Simulation summary

Li2ScAlO4 (I-42m) | DFT-PBEsol | computed min. direct gap 4.975 eV
W3GeSi2 (P4/mmm) | DFT-PBEsol | minimum optical phonon frequency ω_min at the Γ point (imaginary modes negative) 39.43 cm-1